Calculated properties

crystal, symmetry, system, theory, result
Ca2Li4MgN6Si2, C2/m, -, DFT-r2SCAN, bulk modulus 109 GPa
AtRb, Pm-3m, -, r²SCAN+rVV10, shear modulus 8 GPa; Young's modulus 21 GPa
Al3Co4Ta, I4/mmm, -, DFT-r2SCAN, largest atomic moment 0.77 μB; magnetisation 0.27 T; size of the spin polarisation at Fermi level 45 %; lead of parallel spins over the best other order 19 meV per magnetic atom
Hf3NiPt2Sn3, Imm2, -, DFT-r2SCAN, shear modulus 76 GPa; Young's modulus 194 GPa
Al6CaY2, I41/amd, -, "r²SCAN, at 300 K with vibrations", volume at 300 K with vibrations by r2SCAN 20.72 Å³ per atom
K3NaO8Ru2, C2/c, -, DFT-r2SCAN, net magnetic moment 0.00 μB/atom
AlAs4Ga2In, I-42m, -, HSE06+D3, volume 23.3 Å³/atom
(017) B3NiV surface, Pmma, nonmagnetic calculation, DFT-r2SCAN, work function 4.92 eV